Computed values

A Ga atom (bonded to 4 O; 3.62 Å from the defect) at an O vacancy (charge +2; the missing O was bonded to 3 In and 1 Ga; nearest metals In at 2.0 Å, Ga at 2.2 Å, In at 2.4 Å, In at 2.8 Å and Zn at 3.5 Å) in low-density amorphous structure of InGaZnO4 at 4.75 grams per cubic centimetre was studied in DFT (r2SCAN) (remark: such values missed their lab check; a learned potential made the glass; the sign means little, as η is near 1), where its ⁷¹Ga quadrupole coupling constant (C_Q) equals -25.0 MHz and its quadrupolar asymmetry parameter η_Q equals 0.96.